{"formula": "hydrogen-terminated Si0.5Ge0.5 (100)-(2×1) with singly capped dimer atoms, modified by adding 2.4 × 10¹⁴ cm⁻² of HF", "case": "recoil ejection of SiH2 from the surface, T = 0 K, supercell area 1.22 nm², outward normal recoil of the whole SiH2 species, with its Si atom 2.95 Å deeper than the topmost atom and 2 Si–Ge bonds to the surface", "xc": "r2SCAN molecular dynamics", "remark": "not checked against measurements", "outward kinetic energy left to the SiH2 once it has escaped (estimated after a recoil of 5.216 eV) [eV]": 0.12, "outward kinetic energy left to the SiH2 once it has escaped (estimated after a recoil of 6.97 eV) [eV]": 2.02}